Calculated properties

1. clean TiN(100), Mo atom (bonded to 2 O and 2 Cl, and to N of the surface) of intact adsorbed MoO2Cl2, surface coverage 0.86 nm⁻²: r2SCAN ΔSCF on r2SCAN+rVV10 geometries (remark: not checked against measurements; less sure for a transition metal in a compound) core-level Mo 3d5/2 binding-energy shift (relative to Mo bonded to 2 O and 2 Cl in gaseous MoO2Cl2, after adding the adsorbate-free surface's work function) -7.75 eV, initial-state part of the Mo 3d5/2 shift (relative to Mo bonded to 2 O and 2 Cl in gaseous MoO2Cl2, after adding the adsorbate-free surface's work function) -3.69 eV, final-state (screening) part of the Mo 3d5/2 shift (relative to Mo bonded to 2 O and 2 Cl in gaseous MoO2Cl2, after adding the adsorbate-free surface's work function) -4.06 eV